compound; space group; system; functional; remark; result
one Na atom inserted into an a-C:H network containing 36% hydrogen; -; charge state q = +1, arithmetic mean over cells; r²SCAN; "not checked against measurements; the glass is a bond-switching model"; diffusion barrier for 10 Å of travel starting at the global-minimum site 0.85 eV
antiparallel SnSe2/GaSe heterobilayer with AbbA BaC stacking (SnSe2 on top); -; site letters run upward, cations lowercase and anions uppercase, layers constrained to equal in-plane lattice constants; rev-vdW-DF2; not checked against measurements; "potential step ΔV (upper minus lower vacuum) -103.8 mV; interlayer shear mode frequency in the rigid-layer approximation 13.4 cm^-1; LB mode frequency (rigid-layer approximation) 25.9 cm^-1"
MeOH adsorbed on Si(100)-(2×1), with one NH2 and one H on each dimer, and every NH2 on the same side of the row; -; coverage 0.85 per nm², intact; r2SCAN+rVV10; -; "slab deformation energy 0.05 eV; adsorbate strain energy (distortion/interaction analysis) 0.02 eV; adsorbate-surface interaction energy E_int at the adsorbed geometry -0.67 eV; nonlocal dispersion contribution to the adsorption energy -0.13 eV; change in zero-point vibrational energy on adsorption 0.04 eV; maximum harmonic frequency of the adsorbate 3270 cm^-1"
gas-phase reaction Nb(NtBu)F3 → Nb(NtBu)F2 + F; -; -; ωB97M-V//PBE0-D3(BJ); not checked against measurements; "bond dissociation enthalpy (BDE) at 298 K 596.7 kJ/mol; Gibbs free energy change of the reaction at 298 K and 1 bar 550 kJ/mol; Gibbs free energy change of the reaction at 500 K and 1 bar 519 kJ/mol; Gibbs free energy change of the reaction at 700 K and 1 bar 488 kJ/mol"
(101) face of alpha-cristobalite SiO2 carrying 4.9 hydroxyls per square nanometre as single silanols; -; "O atom (in C2H6AlO3; bonded to H and O; donating an H bond to O) of the adsorbed product of the step O-AlMe2* + O3 → O-AlMe(CH2-OOOH)* (earlier: AlMe3 monomer binds at O-H and loses Me as CH4), adsorbed at an areal density of 0.61/nm²"; r2SCAN ΔSCF on r2SCAN+rVV10 geometries; "not checked against measurements; the product may have lower forms; less sure, as electrons probably drifted into a level that the hole pulls down"; "O 1s binding energy minus that of O bonded to O in gaseous O3 -2.76 eV; final-state contribution to the O 1s core-level shift relative to O bonded to O in gas-phase O3 -1.45 eV"
clean (110) surface of tungsten; -; "trimethylaluminium adsorbed on a full inhibitor layer of aniline (bound by aniline → C6H6N* + ½ H2; 2.0 per nm²), in-plane cell area 1.48 nm²"; rev-vdW-DF2//r2SCAN+rVV10; not checked against measurements; adsorption energy of the intact molecule, negative when bound -1.18 eV
gas-phase dissociative electron attachment e⁻ + Rh(C5Me5)(CO) → Rh(CO) + C5Me5⁻; -; -; B2GP-PLYP-D3(BJ)//ωB97X-D3(BJ); "not checked against measurements; a ground state's spin is unsure"; thermodynamic energy threshold E_thr at 0 K 1.99 eV
hydroxylated α-Al2O3(0001) surface with 15.3 bridging OH groups per nm²; -; "band of the bend of OH bonded to two Al and Hf (the 2nd highest in wavenumber of 3 such; one mode per cell) at the reacting site after the step O-H* + Hf(MeCp)2Me(OMe) → O-Hf(MeCp)2(OMe)* + CH4, 1.4 nm² per periodic cell"; rev-vdW-DF2; "not checked against measurements; the product may have lower forms"; infrared intensity I_⊥ (per cell, field perpendicular to the surface plane) 26 km/mol
the gas-phase ion-pair formation e⁻ + CuH(hfac) → CuH⁺ + hfac⁻ + e⁻; -; hfac: hexafluoroacetylacetonato; B2GP-PLYP-D3(BJ)//ωB97X-D3(BJ); not checked against measurements; thermodynamic energy threshold E_thr at 0 K 8.21 eV
amorphous InGaZnO4; -; "Zn atom (bonded to 4 O; 3.01 Å from the defect) at interstitial H (charge -1; as H on metal; nearest metals Zn at 1.6 Å, Ga at 1.9 Å, Zn at 2.7 Å, Zn at 3.0 Å and Zn at 3.6 Å)"; LAK on r2SCAN geometries; "such values missed their lab check; a learned potential made the glass; usually not the lowest form at this charge"; C_Q (e²qQ/h) of ⁶⁷Zn 19.5 MHz
bare (010) β-Ga2O3; -; "C atom (in C2H5S; bonded to 2 H, C and S) of reacted EtSH (split into C2H5S (on Ga) and H (on O)), adsorbed at an areal density of 0.73/nm²"; r2SCAN+rVV10; "the surface is metastable, as it has a lower form; other products may be lower"; "length of the C–H bond 1.09 Å; bonded C–C distance 1.52 Å; length of the C–S bond 1.84 Å; height above the topmost non-hydrogen atom of the adsorbate-free surface 2.5 Å"
polar dissociation of an isolated CF3COOH molecule to CF3⁻ and HOCO⁺ by electron impact; -; parent molecule: trifluoroacetic acid; r2SCAN-D4//ωB97X-D3(BJ); not checked against measurements; thermodynamic energy threshold E_thr at 0 K 10.20 eV
ordered Hf0.5Zr0.5O2; Pc; C-F pair (C_O–F_O), polar orthorhombic phase, Hf and Zr in alternate (001) planes, charge -1, on the O site with 2 Hf at 2.12 to 2.24 Å and 2 Zr at 2.15 to 2.26 Å and the O site with 2 Zr at 2.03 to 2.16 Å and 1 Hf at 2.13 Å, atom: C with 2 Zr at 2.10 to 2.15 Å, 2 Hf at 2.11 to 2.15 Å, 1 F at 2.59 Å and 2 O at 2.64 to 2.66 Å, part of the defect; r2SCAN ΔSCF; such values missed their lab check; "C 1s core-level binding energy shift relative to substitutional C on the O site in charge state -2 0.25 eV; initial-state term of ΔE_B(C 1s) (reference: C on the O site, defect charge -2) 0.23 eV; C 1s XPS shift due to final-state effects (referenced to carbon substituting for oxygen in the -2 charge state) 0.02 eV"
hafnon (HfSiO4); -; substitutional As impurity at the Si site (As_Si); r²SCAN; -; "Bader charge of the As atom in charge state +1 2.90 e; Bader charge of the As atom in charge state -1 1.82 e"
aqueous cleavage of the Si-O bond of SiF2-O in the ring SiF2O(SiH2O)4 (a cluster model of SiO2) by F⁻; -; 3 additional explicit water molecules, 1 M etchant, associative mechanism; ωB97M-V/SMD//B3LYP-D4; "this method missed its lab check; in ωB97M-V/SMD it lies below a neighboring minimum, so is no barrier from that side"; "free energy of the Si–F bond-forming transition state TS1 relative to the isolated reactants at 25 °C 20.3 kJ/mol; ΔG(isolated reactants → Si–O cleavage TS4) at 25 °C 15.7 kJ/mol"
aqueous cleavage of the Ge-O bond of GeH3-OH by H2O2 (keeping its O-O bond); -; 3 additional explicit water molecules, 1 M etchant, associative mechanism; ωB97M-V/SMD//B3LYP-D4; this method missed its lab check; "largest free energy barrier at 25 °C measured from the reactants or any preceding minimum 91.0 kJ/mol; log10 of the per-bond transition state theory rate in s⁻¹ at 25 °C in 1 M etchant -3.2; log10 k_Eyring (second order, per bond, k in L mol⁻¹ s⁻¹, dilute limit, 25 °C) -3.2"
gas-phase reaction Si(tBu)F3 → SiHF3 + Me2C=CH2; -; -; r2SCAN-D4//PBE0-D3(BJ); not checked against measurements; one-step enthalpic barrier at 298 K 322.6 kJ/mol
a free-standing (101) film of 5 cation layers cut from tetragonal (P42/nmc) ZrO2; -; indexed on a 3.6 × 3.6 × 5.2 Å cell, with 4 × (O added as a peroxide) on each face per 45 Å² cell; r2SCAN+rVV10; not checked against measurements; "absolute in-plane polar displacement of the cations with respect to the anions at mid-film 0.026 Å; abs. OOP polar displacement, cations vs. anions, film center 0.001 Å"
bulk TiO2; I41/amd; etch reaction TiO2(s) + 4 HCOOH(g) → Ti(HCOO)4(g) + 2 H2O(g); HSE06-D3(BJ)//r2SCAN+rVV10; only r2SCAN+rVV10 has a lab check's verdict; overall reaction energy per atom removed 1.36 eV
gaseous FeH(CO)4; -; name: tetracarbonylhydridoiron; binary-encounter-Bethe (BEB) theory on Hartree-Fock orbitals with an ωB97M-V threshold; "not checked against measurements; its ionization threshold is unsure; Hartree-Fock's electronic state may differ from DFT's"; "total EI cross section (10 eV) 0.0912 Å²; total EI cross section (12 eV) 0.296 Å²; total EI cross section (15 eV) 0.832 Å²; total EI cross section (20 eV) 2.29 Å²; total EI cross section (30 eV) 6.32 Å²; total EI cross section (50 eV) 10.6 Å²"
Pt(CH3)2(CO)2 + NH3 → PtH(CH3)2(NH2)(CO)2 (gas phase, oxidative addition); -; -; transition-state theory with Eckart tunneling on r2SCAN-D4//ωB97X-D3(BJ); "the same calculation in ωB97M-V missed its lab check on rates; may be far slower at low pressure"; "decadic logarithm of the reaction rate constant in cm³ per molecule per second at 100 °C in the high-pressure limit -48.5; decadic logarithm of the reaction rate constant in cm³ per molecule per second at 200 °C in the high-pressure limit -41.2; decadic logarithm of the reaction rate constant in cm³ per molecule per second at 300 °C in the high-pressure limit -36.3; decadic logarithm of the reaction rate constant in cm³ per molecule per second at 400 °C in the high-pressure limit -32.8"
near-interface V_O at Si(001)/SiO2, interface model 2; -; a-SiO2, 0.2 Å from interface 1, 2-Si-bonded site, E_F at Si VBM, chemical potential from the O2 molecule; HISS; "one site in one model; not checked against measurements"; "formation energy for a defect charge of +1 7.47 eV; formation energy for a defect charge of 0 5.61 eV"
gas-phase reaction F2 → 2 F; -; -; a collision-limit estimate on ωB97M-V//PBE0-D3(BJ) with Lindemann falloff; not checked against measurements; log10 of the upper limit to the rate constant in s⁻¹ at 300 °C in 100 Pa of N2 -6.4
pristine (110) facet of Mo; -; ordered monolayer of the amine C6H7N (R-NH2 → RNH2*, R = phenyl), packing density 4.09 molecules/nm², 2 per supercell; rev-vdW-DF2; this kind of calculation missed its lab check; monolayer height, measured from the uncoated surface's highest atom to the molecules' highest atom with H omitted 5.1 Å